Calculated properties

rhombohedral Sb<sub>2</sub>STe<sub>2</sub> [R3m], free-standing 2D crystal, number of layers: 1 by SevenNet-l3i5+D3(BJ) (machine-learned potential) → cleavage energy E<sub>cl</sub> 0.5 J m⁻²